* Ru2InSn [P4/mmm]: DFT (r2SCAN) occupation n_4d per Ru atom 7.6, normalized first moment of the occupied Ru 4d projected density of states about E_F -1.91 eV, occupation n_5s per In atom 0.9, normalized first moment of the occupied In 5s projected density of states about E_F -6.66 eV, occupation n_5p per In atom 2.0, normalized first moment of the occupied In 5p projected density of states about E_F -3.82 eV
* Ca-La-Zn compound CaLa3Zn2 [#123]: DFT (r2SCAN) occupation n_5d per La atom 2.7, normalized first moment of the occupied La 5d projected density of states about E_F -1.28 eV, occupation n_4f per La atom 0.1, normalized first moment of the occupied La 4f projected density of states about E_F -0.91 eV, occupation n_3d per Zn atom 9.9, normalized first moment of the occupied Zn 3d projected density of states about E_F -7.14 eV
* lanthanum tin telluride LaSn2Te4 [#63]: r2SCAN+rVV10 occupation n_5d per La atom 1.9, occupation n_4f per La atom 0.2, normalized first moment of the occupied La 4f projected density of states about E_F -1.50 eV, occupation n_5s per Sn atom 1.8, normalized first moment of the occupied Sn 5s projected density of states about E_F -6.29 eV, occupation n_5p per Sn atom 2.0
* VSbO2F6 [#2]: r2SCAN+rVV10 occupation n_2p per O atom 4.7, oxygen 2p band centre (filled states only, valence band top at zero) -1.84 eV, occupation n_2p per F atom 5.5, fluorine 2p band centre (filled states only, valence band top at zero) -2.09 eV
* Hf-Ga compound HfGa [#141]: DFT (r2SCAN) occupation n_5d per Hf atom 3.0, normalized first moment of the occupied Hf 5d projected density of states about E_F -1.84 eV, occupation n_4s per Ga atom 1.0, normalized first moment of the occupied Ga 4s projected density of states about E_F -6.97 eV, occupation n_4p per Ga atom 2.4, normalized first moment of the occupied Ga 4p projected density of states about E_F -2.81 eV
* Sr-In-Ga compound Sr3In7Ga2 [#65]: DFT (r2SCAN) occupation n_4p per Ga atom 2.4, normalized first moment of the occupied Ga 4p projected density of states about E_F -3.05 eV
* lanthanum tungsten oxide La2WO6 [#13]: DFT (r2SCAN) occupation n_5d per La atom 1.1, lanthanum 5d band centre (filled states only, valence band top at zero) -2.51 eV, occupation n_4f per La atom 0.2, lanthanum 4f band centre (filled states only, valence band top at zero) -1.39 eV, occupation n_5d per W atom 3.0, tungsten 5d band centre (filled states only, valence band top at zero) -3.99 eV
* Ta5Ga [Cmmm]: DFT (r2SCAN) occupation n_5d per Ta atom 4.0, normalized first moment of the occupied Ta 5d projected density of states about E_F -1.85 eV, occupation n_4s per Ga atom 1.1, normalized first moment of the occupied Ga 4s projected density of states about E_F -7.22 eV, occupation n_4p per Ga atom 2.5, normalized first moment of the occupied Ga 4p projected density of states about E_F -2.94 eV
* barium zinc scandium oxide Ba3Zn5Sc2O11 [#216]: DFT (r2SCAN) occupation n_5p per Ba atom 5.9, barium 5p band centre (filled states only, valence band top at zero) -11.31 eV, occupation n_3d per Zn atom 9.9, zinc 3d band centre (filled states only, valence band top at zero) -4.65 eV, occupation n_3d per Sc atom 1.2, scandium 3d band centre (filled states only, valence band top at zero) -2.26 eV
* Y-Rh-In compound Y4Rh2In5 [#10]: DFT (r2SCAN) occupation n_5p per In atom 2.1, normalized first moment of the occupied In 5p projected density of states about E_F -2.37 eV
* lead yttrium copper selenide PbYCuSe3 [#63]: DFT (r2SCAN) occupation n_4p per Se atom 4.7, selenium 4p band centre (filled states only, valence band top at zero) -2.72 eV
* La4RuGa [C2/c]: DFT (r2SCAN) occupation n_4s per Ga atom 1.2, normalized first moment of the occupied Ga 4s projected density of states about E_F -5.77 eV, occupation n_4p per Ga atom 2.2, normalized first moment of the occupied Ga 4p projected density of states about E_F -1.14 eV
* Fe-Ni-Zn compound FeNi4Zn [#12]: DFT (r2SCAN) occupation n_3d per Fe atom 6.6, normalized first moment of the occupied Fe 3d projected density of states about E_F -3.30 eV, occupation n_3d per Ni atom 8.9, normalized first moment of the occupied Ni 3d projected density of states about E_F -2.01 eV, occupation n_3d per Zn atom 10, normalized first moment of the occupied Zn 3d projected density of states about E_F -7.49 eV
* Ru-Rh-Al compound Ru3RhAl4 [#139]: DFT (r2SCAN) occupation n_4d per Ru atom 7.6, normalized first moment of the occupied Ru 4d projected density of states about E_F -2.10 eV, occupation n_4d per Rh atom 8.5, normalized first moment of the occupied Rh 4d projected density of states about E_F -2.74 eV, occupation n_3p per Al atom 2.0, normalized first moment of the occupied Al 3p projected density of states about E_F -3.77 eV
* Li7Ba2CuN4 [Imm2]: DFT (r2SCAN) occupation n_5p per Ba atom 5.9, barium 5p band centre (filled states only, valence band top at zero) -12.87 eV, occupation n_3d per Cu atom 9.6, copper 3d band centre (filled states only, valence band top at zero) -2.83 eV, occupation n_2p per N atom 4.8, nitrogen 2p band centre (filled states only, valence band top at zero) -1.56 eV
* Ag2GeTeO6 [#163]: DFT (r2SCAN) occupation n_5s per Te atom 0.8, tellurium 5s band centre (filled states only, valence band top at zero) -10.70 eV, occupation n_5p per Te atom 1.3, tellurium 5p band centre (filled states only, valence band top at zero) -6.36 eV, occupation n_2p per O atom 5.0, oxygen 2p band centre (filled states only, valence band top at zero) -3.73 eV